Simulation summary

| Compound | Space group | System | Theory | Remark | Result |
|---|---|---|---|---|---|
| Li2NiO2 | - | (0001) film, about 10 Å thick, with Ag for the outermost Li | DFT (r2SCAN) | - | density of states within about 0.2 eV of the Fermi level 0.379 states/eV per atom; spin polarisation near the Fermi level 74.79 %; largest spin moment on one atom 1.520 μB |
| WCl3Br | Immm | - | r2SCAN+rVV10 | - | volume 24.3 Å³ per atom |
| Au2In intermetallic | Cmc2_1 | (100) facet, film 6.6 angstroms in thickness | DFT (PBEsol) | - | calculated band gap 0.00 eV |
| Mg4Pd2GaAl intermetallic | P-6m2 | (11-20) facet, film 10.9 angstroms in thickness | r2SCAN+SOC | - | work function 4.26 eV |
| KHI2 | I4/mcm | (100) surface, 3.9 Å film | DFT (PBEsol) | - | ionization potential 6.38 eV |
| tantalum molybdenum rhenium sulfide (TaMo3ReS10) | Cm | freestanding sheet, 1 monolayer | rVV10 | - | electron affinity 4.87 eV |
| Ti2VCN2 | I4/mmm | - | PBEsol+DMFT | - | largest lasting moment of a d shell in the paramagnet 0.314 μB; largest instantaneous moment of a d shell 1.791 μB |
| lanthanum ruthenium nickel silicide (La2RuNi3Si4) | P-4m2 | - | BEEF-vdW | - | density of states within about 0.4 eV of the Fermi level 0.516 states/eV per atom |
| CuBSe2(010) | Pna2_1 | film 7.3 angstroms in thickness | DFT (r2SCAN) | - | surface energy 0.25 J/m² |
| titanium tantalum germanide (Ti2TaGe) | P4/mmm | - | HSE12+SOC | - | density of states within about 0.2 eV of the Fermi level 0.478 states/eV per atom; mean Fermi velocity 4.208 10⁵ m/s |
| La3Bi7 intermetallic | Cmmm | - | DFT (PBEsol) | - | bulk modulus 56 GPa |
| Y5ScAl4 intermetallic | P4/mmm | - | DFT (PBEsol) | - | lowest optical phonon at the zone centre (negative if imaginary) 65.16 cm⁻¹ |
| Zr2Ti2CuAg | P4mm | - | DFT (r2SCAN) | - | density of states within about 0.4 eV of the Fermi level 0.839 states/eV per atom; shear modulus (Hill average) 43.27 GPa; Young's modulus (Hill average) 115.4 GPa; energy of mixing from ZrTiAg and ZrTiCu in the P4/nmm structure 9.802 meV/atom; Poisson's ratio (Hill average) 0.333; longitudinal speed of sound in a polycrystal 5.034 km/s |
| Y8P3Se4S | R-3m | neutral Se interstitial, 32-atom cell | SCAN | - | density of states within about 0.4 eV of the Fermi level 0.308 states/eV per atom |
| cesium lithium silver bromide (CsLiAg2Br4) | I222 | - | DFT (PBEsol) | - | hole mass (harmonic mean over directions) 0.726 m_e; highest zone-centre vibration of the computed cell 297.3 cm⁻¹ |
| HfZrMo | - | (100) film, about 8 Å thick, with Nb for the outermost Zr | DFT (PBEsol) | - | density of states within about 0.2 eV of the Fermi level 1.239 states/eV per atom |
| TiMnFeCo | F-43m | (110) surface, 8.1 Å film | vdW-DF-C09 | doubtful | density of states within about 0.2 eV of the Fermi level 0.974 states/eV per atom; spin polarisation near the Fermi level -22.87 %; largest spin moment on one atom 3.136 μB |
| tantalum tungsten sulfide (TaWS4) | Pmmn | freestanding sheet, 3-layer stack | DFT (PBEsol) | - | density of states within about 0.2 eV of the Fermi level 0.410 states/eV per atom |
| Zr3NiCu2Al3 | P31m | Fe substituting for Cu, 1 in 6 | r2SCAN+rVV10 | - | substitution energy 0.67 eV |
| Nb4Cr3 intermetallic | P6/mmm | - | PET-OMat-S (machine-learned potential) | - | volume 15.6 Å³ per atom |
| Pb4Si4Ge5C3 | Imm2 | - | WC | - | density of states within about 0.4 eV of the Fermi level 0.311 states/eV per atom |
| Ba2Sc2Sb2P | I4/mmm | neutral Sc-on-Sb antisite, 35-atom cell, from the pure elements | hybrid DFT (HSE06) | doubtful: it includes the strain energy of another functional's geometry | defect formation energy 4.44 eV |
| molybdenum tungsten osmium telluride (Mo3WOs2Te8) | P1 | - | DFT (r2SCAN) | - | volume 26.0 Å³ per atom |
| Ge4SSe3 | Cmc2_1 | freestanding sheet, 1 monolayer | rev-vdW-DF2 | - | mean distance to the nearest neighbour 2.492 Å; height between the outermost atoms 2.539 Å; lattice constant a 7.798 Å; lattice constant b 8.552 Å |